Simulation summary

formula; symmetry; functional; m_e* [m_0]
La3AlO6; R32; PBEsol; 0.56
BaSrTiPbO6; Pmm2; TPSS; 0.52